{"compound": "W self-diffusion along the Σ3 (110) twist grain boundary in bcc W", "method": "r2SCAN meta-GGA", "remark": "this method missed its lab check", "Q ∥ [1-12] (incl. any defect formation) [eV]": 4.74, "Q ∥ [1-1-1] (incl. any defect formation) [eV]": 4.48, "activation energy difference relative to bulk diffusion, along the easiest direction [eV]": -1.01}
{"compound": "boundary diffusion of H in fcc Al along the Σ11 (113)[1-10] symmetric tilt boundary", "method": "RPBE", "remark": "the same calculation in r2SCAN missed its lab check", "Q ∥ [1-10] (incl. any defect formation) [eV]": 0.17, "Q ∥ [33-2] (incl. any defect formation) [eV]": 0.25, "activation energy difference relative to bulk diffusion, along the easiest direction [eV]": -0.01, "Q_gb,min − Q_bulk + E_seg [eV]": -0.18}
{"compound": "diffusion of titanium along the Σ5 (310)[001] symmetrical tilt grain boundary in body-centered cubic molybdenum", "method": "r2SCAN meta-GGA", "remark": "this method missed its lab check", "Q ∥ [001] (incl. any defect formation) [eV]": 3.02, "Q ∥ [1-30] (incl. any defect formation) [eV]": 3.40, "activation energy difference relative to bulk diffusion, along the easiest direction [eV]": -1.54, "Q_gb,min − Q_bulk + E_seg [eV]": -1.48}
{"compound": "Co diffusion in fcc Cu (bulk)", "method": "GGA-PBEsol", "remark": "the same calculation in r2SCAN missed its lab check", "Q (formation + migration) [eV]": 2.36}